Simulation summary

| crystal | system | theory | remark | result |
|---|---|---|---|---|
| bare w-ZnO(10-10) | ordered monolayer of the carboxylic acid C7H5F9O2 (R-COOH → RCOO* + H*, R = 1H,1H,2H,2H-perfluorohexyl, H* on a surface anion) | r2SCAN+rVV10 on rev-vdW-DF2 geometries | this kind of calculation missed its lab check | packing density with the lowest energy per molecule (out of 1.99, 2.39 and 2.98) 1.99 molecules/nm² |
| bare Ru(10-10) | ordered monolayer of the carboxylic acid C13H26O2 (R-COOH → RCOO* + ½ H2, R = dodecyl) | rev-vdW-DF2 | this kind of calculation missed its lab check | packing density with the lowest energy per molecule (out of 3.49 and 4.36) 4.36 molecules/nm² |
| clean Ta(110) | ordered monolayer of the phosphonic acid C8H19O3P (R-PO(OH)2 → RPO3H* + ½ H2, R = octyl) | optB88-vdW on rev-vdW-DF2 geometries | this kind of calculation missed its lab check | packing density with the lowest energy per molecule (out of 3.72, 4.35 and 5.21) 3.72 molecules/nm² |
| pristine ZrN(100) | ordered monolayer of the thiol C8H18S (R-SH → RS* + ½ H2, R = octyl) | BEEF-vdW on rev-vdW-DF2 geometries | this kind of calculation missed its lab check | packing density with the lowest energy per molecule (out of 3.18, 3.82 and 4.77) 4.77 molecules/nm² |
| unmodified WO3(001) in the monoclinic phase | ordered monolayer of the thiol C6HF5S (R-SH → RS* + H*, R = pentafluorophenyl, H* on a surface anion) | optB88-vdW on rev-vdW-DF2 geometries | this kind of calculation missed its lab check; at one density or more, protons moved, so the layer isn't quite the equation's product | packing density with the lowest energy per molecule (out of 1.84 and 3.69) 3.69 molecules/nm² |
| bare Ni(111) | ordered monolayer of the amine C8H19N (R-NH2 → RNH2*, R = octyl) | r2SCAN+rVV10 on rev-vdW-DF2 geometries | this kind of calculation missed its lab check; at one density or more, not every molecule is bonded to the surface | packing density with the lowest energy per molecule (out of 3.85, 4.81 and 5.5) 3.85 molecules/nm² |
| clean W(110) | ordered monolayer of the carboxylic acid C19H38O2 (R-COOH → RCOO* + ½ H2, R = octadecyl) | BEEF-vdW on rev-vdW-DF2 geometries | this kind of calculation missed its lab check; at one density or more, a carboxylate has bent over, and binds through its carbon too | packing density with the lowest energy per molecule (out of 3.54, 4.04 and 4.72) 3.54 molecules/nm² |
| pristine AlN(10-10) | ordered monolayer of the phosphonic acid C7H9O3P (R-PO(OH)2 → RPO3H* + H*, R = benzyl, H* on a surface anion) | r2SCAN+rVV10 on rev-vdW-DF2 geometries | this kind of calculation missed its lab check; at one density or more, protons moved, so the layer isn't quite the equation's product; at one density or more, the molecules pull a cation off the surface, and may etch it | packing density with the lowest energy per molecule (out of 2.59, 3.24 and 4.32) 2.59 molecules/nm² |
| bare WC(0001), ending in W | ordered monolayer of the phosphonic acid C8H19O3P (R-PO(OH)2 → RPO3H* + ½ H2, R = octyl) | optB88-vdW on rev-vdW-DF2 geometries | this kind of calculation missed its lab check | packing density with the lowest energy per molecule (out of 3.42, 3.9 and 4.55) 4.55 molecules/nm² |
| bare Nb(110) | ordered monolayer of the thiol C6H6S (R-SH → RS* + ½ H2, R = phenyl) | optB88-vdW on rev-vdW-DF2 geometries | this kind of calculation missed its lab check; at one density or more, a ring has leant over, and binds through its carbons | packing density with the lowest energy per molecule (out of 3.72, 4.34 and 5.21) 3.72 molecules/nm² |
| clean Mo(110) | ordered monolayer of the carboxylic acid C8H8O2 (R-COOH → RCOO* + ½ H2, R = benzyl) | r2SCAN+rVV10 on rev-vdW-DF2 geometries | this kind of calculation missed its lab check; at one density or more, a carboxylate has bent over, and binds through its carbon too | packing density with the lowest energy per molecule (out of 3.58, 4.09 and 4.77) 3.58 molecules/nm² |
| pristine NiAl(110) | ordered monolayer of the thiol C6H6S (R-SH → RS* + ½ H2, R = phenyl) | rev-vdW-DF2 | this kind of calculation missed its lab check | packing density with the lowest energy per molecule (out of 3.46 and 4.33) 3.46 molecules/nm² |
| bare GaN(10-10) | ordered monolayer of the thiol C4H10S (R-SH → RS* + H*, R = butyl, H* on a surface anion) | rev-vdW-DF2 | this kind of calculation missed its lab check | packing density with the lowest energy per molecule (out of 2.43, 3.04 and 4.06) 3.04 molecules/nm² |
| clean Ta-terminated θ-TaN(0001) | ordered monolayer of the thiol C18H38S (R-SH → RS* + ½ H2, R = octadecyl) | rev-vdW-DF2 | this kind of calculation missed its lab check | packing density with the lowest energy per molecule (out of 3.84, 4.48 and 5.38) 3.84 molecules/nm² |
| clean Au(111) | ordered monolayer of the sulfonic acid C8H18O3S (R-SO3H → RSO3* + ½ H2, R = octyl) | rev-vdW-DF2 | this kind of calculation missed its lab check; without the herringbone reconstruction | packing density with the lowest energy per molecule (out of 3.43, 3.92 and 4.58) 4.58 molecules/nm² |
| bare Ir(111) | ordered monolayer of C6H6O (R-OH → RO* + ½ H2, R = phenyl) | r2SCAN+rVV10 on rev-vdW-DF2 geometries | this kind of calculation missed its lab check; at one density or more, a ring has leant over, and binds through its carbons | packing density with the lowest energy per molecule (out of 3.93, 4.49 and 5.24) 3.93 molecules/nm² |